TiSi3O8 (space group I-42d), I212121 order by DFT-PBEsol => heat of formation -2.89 eV/atom
tetragonal intermetallic EuNi9In2 (space group P4/mbm, #127) by PBE+U => heat of formation -0.12 eV/atom